Simulation summary

crystal	case	theory	remark	result
an O vacancy with added 2 H near the interface of SiO2 on the polar faces of GaN	0.7 Å into the amorphous SiO2 from interface 1, the Ga face, (0001), of GaN against SiO2	HISS	one site in one model; a metastable level in HSE06; the same calculation in HSE06 missed its lab check	thermodynamic charge-state transition energy (+2/+1) from the valence band top of GaN 2.92 eV; thermodynamic charge-state transition energy (+1/0) from the valence band top of GaN 1.68 eV
amorphous In-Ga-Zn oxide (In:Ga:Zn = 4:2:3)	O atom (of a hydroxyl; neighbours In at 2.15 Å (which has 5 O), In at 2.34 Å (6 O), In at 2.52 Å (5 O); H at 0.978 Å; 0.98 Å from the defect) at interstitial H (charge +1; as a hydroxyl; nearest metals In at 2.6 Å, In at 2.7 Å, In at 2.8 Å, In at 2.9 Å and Ga at 3.1 Å)	HSE06 on r2SCAN geometries	such values missed their lab check; a learned potential made the glass; the sign means little, as η is near 1	C_Q(¹⁷O) -5.85 MHz; quadrupole asymmetry parameter η 0.93